Simulation summary

Ca2Zn7In in C222, Cu_Zn (site 3 of 5), substituted fraction x = 1/21; HSE06 hybrid DFT (remark: doubtful: it includes the strain energy of another functional's geometry); substitution energy E_sub: 0.3 eV
L12 Pt3In in Pm-3m, (111) surface, 6.9 Å film; HSE06 hybrid DFT (remark: doubtful: it includes the strain energy of another functional's geometry); E_surf: 1.4 J m⁻²
Ca2SiTe2Se2 in Cmmm; GGA-PBEsol; frequency of the highest optical mode at Γ in the computed cell: 322.9 1/cm
HfSnS2Te2 in P-3m1, v_Te×, 24 atoms per supercell, pure elements as reference; PET-OMAD-S (machine-learned potential) (remark: doubtful: it includes the strain energy of another functional's geometry); defect formation energy: 2.8 eV
La4HfAs5 in I4, (100) surface, 4.7 Å film; HSE06 hybrid DFT; work function φ: 3.1 eV
TaMoFe4 in P-3m1, (10-10) face, 4.0 Å thick; PBEsol+DMFT; largest local d moment surviving at long times in the paramagnet: 1.476 Bohr magnetons; largest unscreened (instantaneous) d-shell local moment: 2.256 Bohr magnetons; mass enhancement m*/m: 2.456
NiCo2S4 in Fd-3m, neutral S vacancy, 28-atom cell; r2SCAN-L; density of states N(E) averaged over approximately EF ± 0.4 eV: 0.668 states/eV per atom
Ba2Sr7 in P-3m1, v_Sr× (next to 3 Ba and 5 Sr), 36 atoms per supercell; r2SCAN meta-GGA; average outward relaxation of the first-neighbor shell around the defect: -0.174 Å; displacement d_max of the most displaced host atom: 0.291 Å